Task: estimate the SCAN+rVV10 result for tetragonal TiIr$_{2}$Cu [P4/mmm, #123].
Answer: formation energy -0.6 eV/atom

Q: What does MS-B86bl give for AlB2-type BaGa2 [P6/mmm]?
A: The volume is 29 Å³/atom.

Task: estimate the r2SCAN result for hexagonal Sr$_{2}$AgGa$_{3}$ [P-6m2, #187].
Answer: formation energy -0.5 eV/atom

Task: estimate the HSE12+SOC result for tetragonal VMn$_{2}$ [I4/mmm, #139].
Answer: lowest optical phonon at the zone centre (negative if imaginary) 214.3 cm⁻¹

Task: estimate the LDA result for tetragonal Mg$_{3}$RhAg$_{2}$ [P4/mmm, #123].
Answer: bulk modulus 95 GPa

Task: estimate the LDA result for tetragonal CdGa$_{2}$SiAs$_{4}$ [I-42m, #121] (remark: without LO-TO splitting).
Answer: highest zone-center phonon frequency 391 cm-1

Q: What does r²SCAN+D3(BJ) give for Fr2Ga2Sb2O [C2/m] (remark: doubtful)?
A: The mean electronic relative permittivity is 7.996 and the long-wavelength refractive index (mean over directions) is 2.828.

Q: What does HSE06 give for trigonal Ti$_{2}$N [P-3m1, #164]?
A: The lowest optical phonon at the zone centre (negative if imaginary) is 206.0 cm⁻¹.

Q: What does r2SCAN give for tetragonal Cu$_{4}$Sn [I4/m, #87] (-1.6% (001) biaxial strain)?
A: The lowest optical phonon at the zone centre (negative if imaginary) is 109.6 cm⁻¹.

Q: What does HSE06 give for LaPbSbO6 [P312] (+2% biaxial strain in the (11-20) plane, other dimensions held)?
A: The computed band gap is 3.5 eV.

Q: What does vdW-DF2 give for rhombohedral Al$_{2}$B$_{3}$N$_{5}$ [R3m, #160]?
A: The volume is 8 Å³/atom.

Q: What does PBEsol give for rhombohedral Pb$_{3}$SnSe$_{3}$Te [R3m, #160] (-2% (0001) biaxial strain)?
A: The lowest optical phonon at the zone centre (negative if imaginary) is 40.37 cm⁻¹.

Task: estimate the MACE-MPA-0 (machine-learned potential) result for monoclinic Li$_{2}$GeS$_{3}$ [Cc, #9] (remark: without LO-TO splitting).
Answer: highest zone-center phonon frequency 398 cm-1

Task: estimate the HSE06 result for monoclinic Li$_{2}$ZnIn$_{2}$Se$_{4}$S [Cm, #8].
Answer: computed band gap 2.5 eV

Task: estimate the r2SCAN result for RbZnScBr6 [P312].
Answer: static dielectric constant 8

Task: estimate the r2SCAN result for tetragonal Ta$_{5}$Pd$_{2}$ [I4/mmm, #139] (+1.6% (001) biaxial strain).
Answer: strain normal to the (001) plane -1.876 %